crystal & symmetry & system & method & energy difference ΔE with respect to the unstrained lattice [meV atom⁻¹] & average in-plane stress (σ$_{xx}$ + σ$_{yy}$)/2 (tensile > 0) [GPa] \\
\hline
zinc-blende InAs & F-43m & +2% biaxial strain in the (001) plane & GGA-PBE & 4.337 & 1.295 \\
SnSi$_{3}$O$_{8}$ & #71 & under biaxial strain of +1.5% in the (010) plane & r2SCAN+D3(BJ)-ATM & 8.266 & 9.703 \\